{"compound": "amorphous oxide of Ga and Zn in the atomic ratio 1:1", "system": "Ga atom (bonded to 4 O; 2.83 Å from the defect) at interstitial H (charge -1; as H on metal; nearest metals Zn at 1.6 Å, Zn at 2.2 Å, Zn at 2.4 Å, Zn at 2.8 Å and Ga at 2.8 Å)", "method": "r2SCAN meta-GGA", "remark": "not checked against measurements; a learned potential made the glass; usually not the lowest form at this charge; includes a lasting rearrangement of the glass; without the cell's charged background, about 0.2 eV higher per unit of positive charge; with the core hole its sign may differ", "initial-state Ga 1s binding-energy shift (relative to its element's mean in the defect-free film) [eV]": -0.20, "initial-state Ga 1s binding-energy shift (relative to the same atom without the defect) [eV]": -0.03}
{"compound": "amorphous phase of InGaZnO4 (270 K/ps quench)", "system": "Ga atom (bonded to 4 O; 3.11 Å from the defect) at an O vacancy with one H 4.0 Å away (charge +1; as H on metal; the missing O was bonded to 1 In and 2 Zn; the metals nearest to the vacant site are Zn at 1.8 Å, In at 2.2 Å, Zn at 2.3 Å, In at 2.8 Å and Ga at 3.1 Å)", "method": "r2SCAN meta-GGA", "remark": "not checked against measurements; a learned potential made the glass; includes a lasting rearrangement of the glass; without the cell's charged background, about 0.2 eV higher per unit of positive charge; with the core hole its sign may differ", "initial-state Ga 1s binding-energy shift (relative to its element's mean in the defect-free film) [eV]": 0.01, "initial-state Ga 1s binding-energy shift (relative to the same atom without the defect) [eV]": 0.51}
{"compound": "amorphous oxide of In and Ga in the atomic ratio 1:2", "system": "Ga atom (neighbours O at 1.79, 1.83 and 1.88 Å; H at 1.65 Å; nearest metal Ga at 2.96 Å; 1.65 Å from the defect) at an O vacancy holding two H (charge +2; as one H on metal and a hydroxyl; the missing O was bonded to 2 Ga; nearest metals Ga at 1.8 Å, Ga at 2.0 Å, Ga at 2.7 Å, In at 3.3 Å and In at 3.5 Å)", "method": "r2SCAN meta-GGA", "remark": "not checked against measurements; a learned potential made the glass; without the cell's charged background, about 0.2 eV higher per unit of positive charge; with the core hole its sign may differ", "initial-state Ga 1s binding-energy shift (relative to its element's mean in the defect-free film) [eV]": 0.74, "initial-state Ga 1s binding-energy shift (relative to the same atom without the defect) [eV]": 1.14}
{"compound": "amorphous oxide of Ga and Zn in the atomic ratio 2:1", "system": "Ga atom (bonded to 4 O; to 5 O without the defect; 2.18 Å from the defect) at an O vacancy holding one H (charge +1; as H on metal; the missing O was bonded to 2 Ga and 2 Zn; nearest metals Ga at 1.7 Å, Ga at 2.2 Å, Zn at 2.5 Å, Zn at 2.5 Å and Zn at 2.9 Å)", "method": "r2SCAN meta-GGA", "remark": "not checked against measurements; a learned potential made the glass; without the cell's charged background, about 0.2 eV higher per unit of positive charge; with the core hole its sign may differ", "initial-state Ga 1s binding-energy shift (relative to its element's mean in the defect-free film) [eV]": 0.69, "initial-state Ga 1s binding-energy shift (relative to the same atom without the defect) [eV]": 0.61}
{"compound": "a-InGaZnO (In:Ga:Zn = 2:1:1)", "system": "Ga atom (bonded to 4 O; 3.23 Å from the defect) at an O vacancy holding one H (charge -1; as H on metal; the missing O was bonded to 3 In and 1 Zn; nearest metals In at 1.8 Å, In at 2.1 Å, Zn at 2.2 Å, In at 2.3 Å and Ga at 3.2 Å)", "method": "r2SCAN meta-GGA", "remark": "not checked against measurements; a learned potential made the glass; it may ionize in a larger cell; metals trap two of the electrons, and in HSE06 such forms are almost never as stable as charge +1; without the cell's charged background, about 0.2 eV higher per unit of positive charge; with the core hole its sign may differ", "initial-state Ga 1s binding-energy shift (relative to its element's mean in the defect-free film) [eV]": 0.09, "initial-state Ga 1s binding-energy shift (relative to the same atom without the defect) [eV]": 0.04}
{"compound": "amorphous Ga-Zn oxide (Ga:Zn = 5:1)", "system": "Ga atom (bonded to 6 O; 3.92 Å from the defect) at interstitial H (charge +1; as a hydroxyl; nearest metals Ga at 2.3 Å, Ga at 2.8 Å, Ga at 2.9 Å, Zn at 2.9 Å and Ga at 3.1 Å)", "method": "r2SCAN meta-GGA", "remark": "not checked against measurements; a learned potential made the glass; without the cell's charged background, about 0.2 eV higher per unit of positive charge; with the core hole its sign may differ", "initial-state Ga 1s binding-energy shift (relative to its element's mean in the defect-free film) [eV]": -0.30, "initial-state Ga 1s binding-energy shift (relative to the same atom without the defect) [eV]": -0.11}
{"compound": "a-InGaZnO (In:Ga:Zn = 4:2:3)", "system": "Ga atom (bonded to 4 O; 3.30 Å from the defect) at an O vacancy holding one H (charge -1; as H on metal; the missing O was bonded to 2 In and 2 Zn; nearest metals In at 1.7 Å, In at 2.1 Å, Zn at 2.3 Å, Zn at 2.3 Å and In at 3.2 Å)", "method": "r2SCAN meta-GGA", "remark": "not checked against measurements; a learned potential made the glass; metals trap two of the electrons, and in HSE06 such forms are almost never as stable as charge +1; without the cell's charged background, about 0.2 eV higher per unit of positive charge; with the core hole its sign may differ", "initial-state Ga 1s binding-energy shift (relative to its element's mean in the defect-free film) [eV]": -0.03, "initial-state Ga 1s binding-energy shift (relative to the same atom without the defect) [eV]": -0.13}
{"compound": "amorphous oxide of In and Ga in the atomic ratio 1:5", "system": "Ga atom (bonded to 4 O; 3.35 Å from the defect) at an O vacancy (charge +2; the missing O was bonded to 3 Ga; nearest metals Ga at 1.9 Å, Ga at 2.2 Å, Ga at 2.8 Å, Ga at 3.0 Å and Ga at 3.3 Å)", "method": "r2SCAN meta-GGA", "remark": "not checked against measurements; a learned potential made the glass; includes a lasting rearrangement of the glass; without the cell's charged background, about 0.2 eV higher per unit of positive charge; with the core hole its sign may differ", "initial-state Ga 1s binding-energy shift (relative to its element's mean in the defect-free film) [eV]": -0.44, "initial-state Ga 1s binding-energy shift (relative to the same atom without the defect) [eV]": -0.49}
{"compound": "a-InGaZnO (In:Ga:Zn = 1:3:2)", "system": "Ga atom (bonded to 4 O; 2.88 Å from the defect) at an O vacancy (charge 0; the missing O was bonded to 2 Ga and 1 Zn; nearest metals Ga at 1.5 Å, Ga at 1.5 Å, Zn at 2.0 Å, Ga at 2.9 Å and Zn at 3.5 Å)", "method": "r2SCAN meta-GGA", "remark": "not checked against measurements; a learned potential made the glass; with the core hole its sign may differ", "initial-state Ga 1s binding-energy shift (relative to its element's mean in the defect-free film) [eV]": -0.01, "initial-state Ga 1s binding-energy shift (relative to the same atom without the defect) [eV]": 0.06}
{"compound": "a-InGaZnO (In:Ga:Zn = 3:2:1)", "system": "Ga atom (neighbours O at 1.82, 1.84, 1.88 and 1.88 Å; nearest metal In at 3.26 Å; 2.66 Å from the defect) at interstitial H (charge +1; as a hydroxyl; nearest metals Ga at 2.3 Å, Zn at 2.5 Å, Ga at 2.7 Å, In at 2.7 Å and Ga at 3.0 Å)", "method": "r2SCAN meta-GGA", "remark": "not checked against measurements; a learned potential made the glass; without the cell's charged background, about 0.2 eV higher per unit of positive charge; with the core hole its sign may differ", "initial-state Ga 1s binding-energy shift (relative to its element's mean in the defect-free film) [eV]": 0.11, "initial-state Ga 1s binding-energy shift (relative to the same atom without the defect) [eV]": 0.26}
{"compound": "a-InGaZnO (In:Ga:Zn = 2:3:1)", "system": "Ga atom (bonded to 4 O; to 5 O without the defect; 3.70 Å from the defect) at interstitial H (charge -1; as a hydroxyl; nearest metals Ga at 2.3 Å, Zn at 2.5 Å, Zn at 2.8 Å, Ga at 2.9 Å and In at 2.9 Å)", "method": "r2SCAN meta-GGA", "remark": "not checked against measurements; a learned potential made the glass; it may ionize in a larger cell; metals trap two of the electrons, and in HSE06 such forms are almost never as stable as charge +1; without the cell's charged background, about 0.2 eV higher per unit of positive charge; with the core hole its sign may differ", "initial-state Ga 1s binding-energy shift (relative to its element's mean in the defect-free film) [eV]": -0.36, "initial-state Ga 1s binding-energy shift (relative to the same atom without the defect) [eV]": -0.21}
{"compound": "amorphous In-Ga-Zn oxide (In:Ga:Zn = 10:1:1)", "system": "Ga atom (neighbours O at 1.91, 1.92, 1.99, 2.00 and 2.02 Å; nearest metal In at 3.01 Å), defect-free, quenched sample 6", "method": "r2SCAN meta-GGA", "remark": "not checked against measurements; a learned potential made the glass", "initial-state Ga 1s binding-energy shift (relative to its element's mean in the defect-free film) [eV]": 0.04}
{"compound": "a-InGaZnO (In:Ga:Zn = 1:1:2)", "system": "Ga atom (bonded to 4 O; 3.69 Å from the defect) at an O vacancy holding two H (charge +2; as one H on metal and a hydroxyl; the missing O was bonded to 1 In, 1 Ga and 2 Zn; nearest metals Zn at 2.0 Å, Zn at 2.0 Å, In at 2.2 Å, Ga at 2.4 Å and Zn at 3.4 Å)", "method": "r2SCAN meta-GGA", "remark": "not checked against measurements; a learned potential made the glass; without the cell's charged background, about 0.2 eV higher per unit of positive charge; with the core hole its sign may differ", "initial-state Ga 1s binding-energy shift (relative to its element's mean in the defect-free film) [eV]": 0.16, "initial-state Ga 1s binding-energy shift (relative to the same atom without the defect) [eV]": 0.12}
{"compound": "a-InGaZnO (In:Ga:Zn = 1:4:1)", "system": "Ga atom (bonded to 5 O; 2.72 Å from the defect) at interstitial H (charge +1; as a hydroxyl; nearest metals Ga at 2.4 Å, Ga at 2.4 Å, Ga at 2.7 Å, In at 3.1 Å and Ga at 3.1 Å)", "method": "r2SCAN meta-GGA", "remark": "not checked against measurements; a learned potential made the glass; without the cell's charged background, about 0.2 eV higher per unit of positive charge; with the core hole its sign may differ", "initial-state Ga 1s binding-energy shift (relative to its element's mean in the defect-free film) [eV]": -0.09, "initial-state Ga 1s binding-energy shift (relative to the same atom without the defect) [eV]": 0.20}
{"compound": "amorphous Ga2O3", "system": "Ga atom (bonded to 5 O; 3.75 Å from the defect) at an O vacancy (charge +2; the missing O was bonded to 3 Ga; nearest metals Ga at 2.0 Å, Ga at 2.2 Å, Ga at 2.6 Å, Ga at 3.1 Å and Ga at 3.4 Å)", "method": "r2SCAN meta-GGA", "remark": "not checked against measurements; a learned potential made the glass; without the cell's charged background, about 0.2 eV higher per unit of positive charge; with the core hole its sign may differ", "initial-state Ga 1s binding-energy shift (relative to its element's mean in the defect-free film) [eV]": -0.02, "initial-state Ga 1s binding-energy shift (relative to the same atom without the defect) [eV]": 0.09}
{"compound": "a-InGaZnO (In:Ga:Zn = 3:1:2)", "system": "Ga atom (bonded to 5 O; to 4 O without the defect; 3.99 Å from the defect) at an O vacancy holding one H (charge -1; as H on metal; the missing O was bonded to 1 In and 3 Zn; nearest metals Zn at 1.7 Å, Zn at 1.9 Å, In at 2.0 Å, Zn at 2.1 Å and Zn at 3.3 Å)", "method": "r2SCAN meta-GGA", "remark": "not checked against measurements; a learned potential made the glass; it may ionize in a larger cell; metals trap two of the electrons, and in HSE06 such forms are almost never as stable as charge +1; without the cell's charged background, about 0.2 eV higher per unit of positive charge; with the core hole its sign may differ", "initial-state Ga 1s binding-energy shift (relative to its element's mean in the defect-free film) [eV]": -0.42, "initial-state Ga 1s binding-energy shift (relative to the same atom without the defect) [eV]": -0.21}